Computed values

| formula | space group | case | functional | remark | result |
|---|---|---|---|---|---|
| Ir (iridium) | Fm-3m | (111) cleavage with Be replacing Ir atoms at the fracture plane, 3.91 Be per nm² or 1 per 4 primitive cells of the plane, neutral cell, cut between atomic planes 2.22 Å apart | r²SCAN+rVV10 on r²SCAN geometries | the same calculation in r2SCAN missed its lab check | change in relaxed ideal work of fracture per Be atom (energy at the new surface minus that in the bulk, negative if embrittling) 0.08 eV; relative change in relaxed W_sep vs. the pure crystal 0.8 % |
| aqueous [Rh(C2H8N2)(H2O)4]³⁺ | - | octahedral, singlet, ligand bound by 2 amine N; ligand, in any protonation state: ethylenediamine | ωB97M-V/SMD//B3LYP-D4 with no outer waters | - | WBO_min(Rh–N_amine, ligand) 0.53; max WBI(Rh–N_amine) to the ligand 0.54; WBI_min(Rh–OH2) 0.27; WBI_max(Rh–OH₂) 0.35 |
| I/Au(100) with 8.9 I atoms nm⁻² adsorbed on the originally clean surface | - | 1.34 nm² cell | r²SCAN+rVV10 | a rebuilt layer, which a real surface needn't reach | pre-modification mean Bader charge, lifted surface Au bonded to 3 added I -0.04 e; average Bader charge after modification on lifted surface Au bonded to 3 added I 0.01 e |
| monoclinic hafnium dioxide | P21/c | pair made of substitutional La on the Hf site and F in an interstitial position, in its lowest form at each charge | DFT-HSE06 | not checked against measurements | relaxation volume at charge -2, Fermi level at the top of the valence band 16.7 Å3; charge-state -2 relaxation volume, Fermi level pinned to the conduction band edge 16.5 Å3; rate of change of the formation energy with equibiaxial tensile strain in (001), charge -2, Fermi level at the top of the valence band -274 meV/%; formation energy strain slope, uniaxial tension ∥ [100], q = -2, EF − E_VBM = 0 -125 meV/% |
| bare (10-10) surface of GaN | - | ordered monolayer of the carboxylic acid C19H38O2 (R-COOH → RCOO* + H*, R = octadecyl, H* on a surface anion), 3.04 molecules per nm², 1 per cell | rev-vdW-DF2 | this kind of calculation missed its lab check; such changes were mostly too negative | work function shift relative to the uncoated surface, from the vacuum potential step in the absence of band bending -1.29 eV |
| RhSi (rhodium monosilicide) | Pnma | I in an interstitial position, I takes a site of Si and pushes that atom out, under 1 bar each of HI and H2, if no compound forms | r²SCAN+rVV10 on rescaled r²SCAN geometries | not checked against measurements; the lowest interstitial has a host atom off its site, which may take a high barrier to reach; the small cell strains the interstitial, raising its energy | log10 of the iodine solubility (atoms per host atom) at 100 °C -85.5; log10 of the iodine solubility (atoms per host atom) at 400 °C -49.8; log10 of the iodine solubility (atoms per host atom) at 800 °C -33.1 |
| α-cristobalite SiO2(101) with 4.9 single silanols per nm² | - | C atom (in CH6AlN2; bonded to 3 H and Al) of the adsorbed product of the step O-AlMe2* + N2H4 → O-AlMe(NHNH2)* + CH4 (earlier: AlMe3 monomer binds at O-H and loses Me as CH4), coverage 0.61 per nm² | r²SCAN ΔSCF on r²SCAN+rVV10 geometries | not checked against measurements; the product may have lower forms | C 1s XPS chemical shift vs. gas-phase Al(CH3)3 (its C bonded to 3 H and Al) -0.13 eV; C 1s core-level shift in the initial-state approximation, referenced to C bonded to 3 H and Al in gaseous Al(CH3)3 0.39 eV; final-state (screening) contribution to the C 1s core-level shift relative to C bonded to 3 H and Al in gaseous AlMe3 -0.52 eV |
| clean InP(110) surface | - | neutral Mg atom on In's site, 1.47 nm² cell | r²SCAN+rVV10 | this method missed its lab check | ΔE_seg(L6→L1, the top layer), negative for favourable segregation -0.13 eV; 6th-to-2nd-layer segregation energy, negative when segregation is favoured 0.02 eV; total-energy difference E_3rd layer − E_6th layer -0.02 eV; segregation energy from layer 6 to layer 4, negative if favorable -0.02 eV |
| TaAs (tantalum monoarsenide) | I41md | freestanding 4.1 nm (001) film, 28 atomic layers, unlike faces with the top one Ta-terminated | PBEsol on rescaled r²SCAN geometries | the relaxation wasn't fully converged | maximum magnetic moment per atomic site 0.51 Bohr magnetons; minimum local magnetic moment (negative if antiparallel to the largest) 0.00 Bohr magnetons; net magnetic moment per 28-atom cell (sum of atomic moments) 0.54 Bohr magnetons |
| SiCl2F2 adsorbed on Co/Si-terminated CoSi2(110) | - | - | rev-vdW-DF2 | this method missed its lab check on binding energies | harmonic ΔG_ads at 200 °C, 10 Pa 0.86 eV; harmonic ΔG_ads at 300 °C, 10 Pa 1.09 eV; harmonic ΔG_ads at 400 °C, 10 Pa 1.33 eV |
| zincblende carborundum | - | substitutional Au on the C site, charge +2, 1 unpaired electron, no free-carrier scattering, 1e20 defects/cm³ | r²SCAN + T-matrix and Boltzmann transport | this method missed its lab check on dopants that give free carriers; the defect's scattering is probably a little low; leaves out scattering by the defect's spin or reorientation; may not be converged in the phonon mesh; rough, as its electronic state depends on the k-points; its structure depends on the supercell's size | lattice thermal conductivity (T = 300 K, boundary mean free path Λb = 20 nm) 28.3 W m⁻¹ K⁻¹; lattice thermal conductivity (T = 300 K, boundary mean free path Λb = 100 nm) 59.1 W m⁻¹ K⁻¹; lattice thermal conductivity (T = 300 K, boundary mean free path Λb = 1000 nm) 91.2 W m⁻¹ K⁻¹ |
| amorphous In-Zn mixed oxide with a molar In-to-Zn ratio of 1:1 | - | O atom (bonded to 1 In and 2 Zn at 1.92 to 2.06 Å), defect-free, quenched sample 7 | HSE06 on r²SCAN geometries | such values missed their lab check; a learned potential made the glass | nuclear quadrupole coupling constant C_Q of ¹⁷O 3.71 MHz |
| fluorinated (0001) surface of α-Al2O3, with terminal and bridging F at 5.1 and 5.1 nm⁻² respectively | - | etch step *AlF2 + HCl(g) → *AlF2-Cl + H (on 1 O) (HCl splitting its H-Cl bond), 1.37 nm² cell | r²SCAN+rVV10 | - | equilibrium length of the product's new Al-Cl bond 2.12 Å |
| amorphous In-Zn mixed oxide with a molar In-to-Zn ratio of 2:1 | - | In atom (bonded to 5 O; 3.72 Å from the defect) at interstitial H (charge -1; as H on metal; nearest metals In at 1.7 Å, Zn at 1.8 Å, In at 2.1 Å, In at 3.3 Å and In at 3.4 Å) | DFT-r2SCAN | such values missed their lab check, which had only other elements; a learned potential made the glass; usually not the lowest form at this charge | nuclear quadrupole interaction constant C_Q(¹¹⁵In) -164 MHz; quadrupole asymmetry parameter η 0.49 |
| InP | F-43m | Si on P's site at the In core of the perfect 60° dislocation, Burgers vector 1/2⟨110⟩, line along ⟨110⟩, glide plane (111), core structure: glide set, with a 5/7 ring and a single period, one defect per 16.7 Å of line | HSE06 on r²SCAN geometries | not checked against measurements | stable q (core site, EF − EV = Eg/2) -1 e; equilibrium charge state q in the bulk for EF = E_VBM + Eg/2 -1 e; charge transition level ε(0/-1) in the bulk, relative to the VBM 0.14 eV |
| Si (elemental silicon) | - | substitutional Tl, charge -1 | HSE06 (partly with r²SCAN force constants) + T-matrix | not checked against measurements | minimum resonant phonon-scattering frequency, sharp or broad, from the phase shifts δ(ω) 1.8 THz |